Computed values

RaSr₂In₆O₁₂ in P-6, No. 174 was studied in DFT-r2SCAN, where its distance to the next valence band equals 0.00 eV. PaHI₆ in C2/m, No. 12 was studied in r²SCAN+rVV10, where its distance to the next valence band equals 0.35 eV. Within DFT-r2SCAN, Y₃Cu₃Sb₄ in I-43d, No. 220 is found to have a distance to the next valence band of 0.00 eV. Within DFT-r2SCAN, KNa₃MoO₅ in C2/m, No. 12 is found to have a distance to the next valence band of 0.01 eV. Within DFT-r2SCAN, ordered Hf₀.₅Zr₀.₅O₂ in P-1, No. 2 is found to have a distance to the next valence band of 0.14 eV. CaPb₂As₂O₆ in C2/m, No. 12 was studied in DFT-r2SCAN, where its distance to the next valence band equals 0.34 eV. Ho2Be2SiO7 in P-421m was studied in DFT-r2SCAN, where its distance to the next valence band equals 0.00 eV. Rb₃ScCl₆ in Fm-3m, No. 225 was studied in r²SCAN+rVV10, where its distance to the next valence band equals 0.00 eV. C₉H₂₀Br₅N in I-4, No. 82 was studied in r²SCAN+rVV10, where its distance to the next valence band equals 0.00 eV. Within r²SCAN+rVV10, CaY₂Se₂S₂ in P2/m, No. 10 is found to have a distance to the next valence band of 0.05 eV. NaAgMoO₄ in Pnma, No. 62 was studied in DFT-r2SCAN, where its distance to the next valence band equals 0.00 eV. Na2Mg(CO3)2 in R-3 was studied in DFT-r2SCAN, where its distance to the next valence band equals 0.07 eV.